Formula; Space group; Case; Theory; Remark; Substitution energy [eV]
tungsten dioxide; Fm-3m; substitutional In impurity at the W site (In_W), 1 of 8 replaced; DFT-HSE06; -; -2.69
BeZnSe2; Pna21; substitutional Bi impurity at the Se site (Bi_Se) (site 1 of 2), 1 of 16 replaced; MS-PBEl; doubtful: it includes the strain energy of another functional's geometry; 3.60
Hf2Nb2VC5; R-3m; substitutional Mo impurity at the Nb site (Mo_Nb), 1 of 8 replaced; DFT-PBEsol; -; 1.25
CsAgC2; P42/mmc; substitutional As impurity at the C site (As_C), 1 of 16 replaced; PET-OMat-S (machine-learned potential); -; 1.47
Ti3Ga2O; P4132; substitutional Al impurity at the Ga site (Al_Ga), 1 of 8 replaced; OFR2; doubtful: it includes the strain energy of another functional's geometry; 0.02
LaCu6In6; C2/m; Pb substituting for In (site 2 of 3), 1 in 12; DFT-PBEsol; -; 0.68
trinickel boride; Cmcm; substitutional Zn impurity at the Ni site (Zn_Ni) (14-fold site), 1 of 18 replaced; OFR2; doubtful: it includes the strain energy of another functional's geometry; 0.13
Y3PdAg2; P-3m1; substitutional Pt impurity at the Pd site (Pt_Pd), 1 of 6 replaced; optB88-vdW; doubtful: it includes the strain energy of another functional's geometry; -0.94
Pd2Cu2Sn; C2/m; Pt substituting for Pd, 1 in 12; r2SCAN-L; doubtful: it includes the strain energy of another functional's geometry; 0.00
Ir3Si; I4/mcm; substitutional Li impurity at the Si site (Li_Si), 1 of 8 replaced; DFT-r2SCAN; -; 2.06
pentavanadium octasulfide; C2/m; substitutional Co impurity at the vanadium site (Co_V) (site 1 of 3), 1 of 10 replaced; DFT-PBEsol; -; 1.37
Sc4HfRu; P4/mmm; substitutional Y impurity at the Sc site (Y_Sc) (13-fold site), 1 of 16 replaced; MACE-MPA-0 (machine-learned potential); -; 0.42